Calculated properties

Q: What does r2SCAN give for Na2PtH6 (space group Fm-3m)?
A: The total magnetic moment per atom is 0.00 μ_B/atom.

Q: What does r2SCAN give for hexagonal NaRhPtZn3 (space group No. 191)?
A: The shear elastic modulus is 38 GPa and the elastic modulus (E) is 101 GPa.

Q: What does r2SCAN give for Mo3Al8 (space group C2/m)?
A: The ΔHf is -0.37 eV atom⁻¹.

Task: estimate the r2SCAN result for orthorhombic TcRhGeAs (space group No. 31).
Answer: crystallographic density Dx 9.48 g cm⁻³, cohesive energy per atom 4.94 eV atom⁻¹ and DOS at EF 0.662 per eV per atom

Task: estimate the r2SCAN+U+rVV10 result for monoclinic HfMoI2Br5 (space group No. 13).
Answer: total magnetic moment per atom 0.00 μ_B/atom

Q: What does PBE0 give for cubic Cs2MgCdH6 (space group No. 225)?
A: The total magnetic moment per atom is 0.00 μ_B/atom.

Q: What does PBE give for MgCr2S4 (space group Fd-3m)?
A: The calculated bandgap is 0.98 eV.

Q: What does PBE give for CaPSe3 (space group P21/c)?
A: The ΔHf is -0.90 eV atom⁻¹.

Task: estimate the r2SCAN result for cubic NbVTcGa (space group No. 216).
Answer: crystallographic density Dx 8.57 g cm⁻³, E_compound − E_competing phases 132 meV per atom, cohesive energy per atom 5.37 eV atom⁻¹ and DOS at EF 0.65 per eV per atom

Q: What does r2SCAN+rVV10 give for rhombohedral AgAlS2 (space group No. 166)?
A: The crystallographic density Dx is 4.81 g cm⁻³, the E_compound − E_competing phases is 78 meV per atom and the cohesive energy per atom is 4.09 eV atom⁻¹.
As measured, AgAlS2 (chalcopyrite, I-42d) has a density of 3.94 g/cm³.

Task: estimate the r2SCAN+U result for Na2NiFeF7 weberite.
Answer: crystallographic density Dx 3.54 g cm⁻³ and E_compound − E_competing phases 2 meV per atom

Q: What does r2SCAN+U give for orthorhombic MnZrF6 (space group No. 74)?
A: The crystallographic density Dx is 2.46 g cm⁻³.
Experiment gives MnZrF6 (phase not stated) a density of 3.2 g/cm³ (directly measured density).

Q: What does PBE give for Li3Si (space group C2/m)?
A: The cell volume per atom is 14.5 A^3/atom.

Q: What does HSE06 give for orthorhombic RbCuMn3Te4 (space group No. 44)?
A: The calculated bandgap is 0.00 eV.

Task: estimate the r2SCAN result for trigonal AcMgAgP2 (space group No. 156).
Answer: crystallographic density Dx 5.96 g cm⁻³, E_compound − E_competing phases -15 meV per atom and cohesive energy per atom 3.98 eV atom⁻¹

Task: estimate the r2SCAN result for trigonal Fe7Ir8 (space group No. 164) (remark: the magnetic order is undecided).
Answer: maximum local moment m_max 3.37 Bohr magnetons, saturation magnetic polarisation Js 0.16 T, Fermi-level spin polarization magnitude 4 % and energy change from FM to the most stable non-FM ordering -60 meV per magnetic atom

Q: What does r2SCAN+U give for tetragonal KNa2CrF6 (space group No. 99)?
A: The ΔHf is -2.94 eV atom⁻¹.

Q: What does r2SCAN+rVV10 give for tetragonal ordered In0.5Ga0.5F2 (space group No. 127)?
A: The crystallographic density Dx is 5.02 g cm⁻³, the E_compound − E_competing phases is 36 meV per atom and the cohesive energy per atom is 4.10 eV atom⁻¹.

Q: What does HSE06 with spin-orbit coupling give for hexagonal K4Te2(CO3) (space group No. 187)?
A: The ΔEg (smallest vertical gap minus band gap, HSE06 with SOC) is 0.00 eV and the HSE06 band gap reduction due to spin-orbit coupling is 0.25 eV.

Q: What does PBEsol against the same mixture give for monoclinic Hf7Sn3O20 (space group No. 7) (compare: mixture)?
A: The ΔE vs. competing-phase mixture (PBEsol) is 34 meV per atom.

Q: What does PBE give for YPt2Al (space group Fm-3m)?
A: The cell volume per atom is 18.2 A^3/atom.

Q: What does r2SCAN give for ε-HfH2 (space group No. 139)?
A: The calculated bandgap is 0.00 eV.

Task: estimate the r2SCAN+U result for tetragonal Sr2TiMoO6 (space group No. 87).
Answer: calculated Eg^dir 0.56 eV

Q: What does r2SCAN give for tetragonal EuMg2Ge2 (space group No. 123)?
A: The cell volume per atom is 22.4 A^3/atom.

Task: estimate the r2SCAN+rVV10 result for Tl6Ca2O5 (space group C2/m).
Answer: calculated Eg^dir 0.98 eV

Q: What does PBE give for TiMnCo2Sb2 (space group P-4m2)?
A: The crystallographic density Dx is 7.61 g cm⁻³, the E_compound − E_competing phases is 39 meV per atom, the cohesive energy per atom is 4.44 eV atom⁻¹ and the DOS at EF is 0.44 per eV per atom.

Q: What does r2SCAN give for tetragonal ordered CsGe0.5Si0.5 (space group No. 111)?
A: The total magnetic moment per atom is 0.00 μ_B/atom.

Q: What does PBE give for Mn5Si3-type Zr5Si3?
A: The shear elastic modulus is 82 GPa and the elastic modulus (E) is 203 GPa.
When Zr5Si3 (P63/mcm) is measured, the Young's modulus is 220 GPa.

Q: What does r2SCAN give for cubic Rb2CdTcBr6 (space group No. 225)?
A: The maximum local moment m_max is 3.72 Bohr magnetons, the saturation magnetic polarisation Js is 0.00 T and the energy change from FM to the most stable non-FM ordering is -89 meV per magnetic atom.

Q: What does r2SCAN+U give for orthorhombic Cs2FeO(PO4) (space group No. 40)?
A: The cell volume per atom is 20.4 A^3/atom.

Q: What does HSE06 give for tetragonal LuOF (space group No. 129)?
A: The cell volume per atom is 13.3 A^3/atom.

Q: What does r2SCAN give for orthorhombic ZrTi2BeN (space group No. 63)?
A: The crystallographic density Dx is 5.10 g cm⁻³, the E_compound − E_competing phases is 35 meV per atom, the cohesive energy per atom is 5.63 eV atom⁻¹ and the DOS at EF is 0.65 per eV per atom.